Formula	Space group	System	Theory	Result
MgSO4(100) slab	I-4, no. 82	film thickness 5.2 Å	PBEsol	γ_surf 0.28 J/m2
HfZr5C2P2	Amm2, no. 38	-	PBEsol	average DOS within approximately ±0.4 eV of the Fermi level 0.453 states/eV per atom; enthalpy of mixing ΔH_mix from the Cmcm end members Zr3CP and Hf3CP -5.233 meV per atom